First-principles data

Task: estimate the r²SCAN result for wurtzite-structure Zn0.67Mg0.33O with 4.17% of its cation sites occupied by Ca (stress-free, one Zn30Mg16Ca2O48 SQS, most favourable unconstrained ferroelectric reversal path identified in a cell of 48 f.u.) (remark: not checked against measurements; its saddle is one of uniform reversal).
Answer: ferroelectric switching energy barrier 53.7 meV per formula unit

Q: What does HSE06 on r2SCAN+rVV10 geometries give for polar orthorhombic HfO2 (space group 29) with cation-site Y at 6.25% and compensating O vacancies on 1.56% of the O sublattice ((001) film with εxx = εyy = +1% in the film plane, one Hf30Y2O63 SQS supercell, homogeneous reversal via space group Pbcm, O atoms traversing the cation planes) (remark: not checked against measurements)?
A: The ferroelectric switching energy barrier is 198.1 meV per formula unit.

Q: What does r²SCAN give for polar orthorhombic (Pca21) Hf0.5Zr0.5O2 with Eu on 6.25% of the cation sites and compensating vacancies on 1.56% of the O sites (stress-free, one quasi-random Hf15Zr15Eu2O63 cell, uniform polarization reversal with oxygen crossing the cation planes, through Pbcm) (remark: not checked against measurements)?
A: The ferroelectric switching energy barrier is 152.1 meV per formula unit, the energy difference between the reversed and initial states at fixed dopant positions is 4.4 meV per formula unit and the c-axis spontaneous polarization, half the polarization change on switching is 67.3 μC/cm².

Task: estimate the r2SCAN+rVV10 result for wurtzite-structure Al0.67Sc0.33N with 16.7% of its cation sites occupied by Y ((0001)-oriented film at +2% epitaxial strain, biaxial, one Al24Sc16Y8N48 special quasirandom structure, uniform switching through the hexagonal layered (h-BN-type) phase) (remark: not checked against measurements).
Answer: ferroelectric switching energy barrier 95.3 meV per formula unit and energy difference between the reversed and initial states at fixed dopant positions 0.3 meV per formula unit

Task: estimate the HSE06 on r2SCAN+rVV10 geometries result for wurtzite ZnO with Cd on 25% of the cation sites ((0001) film at +3% biaxial strain, one quasi-random Zn36Cd12O48 cell, uniform polarization reversal through the layered hexagonal structure) (remark: not checked against measurements).
Answer: ferroelectric switching energy barrier 135.7 meV per formula unit

Q: What does r2SCAN+rVV10 give for wurtzite-structure GaN containing 8.33 at.% magnesium and 8.33 at.% titanium relative to total cations ((0001)-oriented film at +2% epitaxial strain, biaxial, one Ga40Mg4Ti4N48 special quasirandom structure, uniform switching through the hexagonal layered (h-BN-type) phase) (remark: not checked against measurements)?
A: The ferroelectric switching energy barrier is 355.2 meV per formula unit, the energy difference between the reversed and initial states at fixed dopant positions is 3.0 meV per formula unit and the c-axis spontaneous polarization, half the polarization change on switching is 123.0 μC/cm².

Q: What does r2SCAN+rVV10 give for wurtzite-structure AlN containing 8.33 at.% magnesium and 8.33 at.% titanium relative to total cations ((0001)-oriented film at -1% epitaxial strain, biaxial, one Al40Mg4Ti4N48 special quasirandom structure, uniform switching through the hexagonal layered (h-BN-type) phase) (remark: not checked against measurements)?
A: The ferroelectric switching energy barrier is 395.1 meV per formula unit, the energy difference between the reversed and initial states at fixed dopant positions is 5.8 meV per formula unit and the c-axis spontaneous polarization, half the polarization change on switching is 134.2 μC/cm².

Q: What does GGA-PBEsol give for polar orthorhombic Hf0.5Zr0.5O2 (space group 29) with cation-site Ba at 3.12% and compensating O vacancies on 1.56% of the O sublattice ((111) film, 0% biaxial strain, one Zr16Hf15BaO63 SQS, lowest-barrier unconstrained switching path found, 32 f.u.) (remark: not checked against measurements)?
A: The ferroelectric switching energy barrier is 45.2 meV per formula unit.